Simulation summary

At the r2SCAN level, monoclinic In7Cu2Ag2Au [#3] shows an atomic volume of 20.5 Å³/atom. According to PBEsol, GaAlAs2 [R3m] (on the lattice of GaAlP2) has a C44 of 26.24 GPa. According to SevenNet-l3i5 (machine-learned potential), trigonal HfSiC2 [#156] (remark: without LO-TO splitting) has a highest phonon wavenumber at q = 0 (without LO–TO splitting) of 896 cm⁻¹. According to PBE+U, hexagonal IrRuGd3 [#176] has a magnetic moment of 4.39 μB per atom.